Simulation summary

According to SevenNet-0 (machine-learned potential), Ni4PdPtFe2 [#123] has a wavenumber of the lowest-lying optical phonon at the Brillouin zone centre (negative if imaginary) of 79.33 cm-1.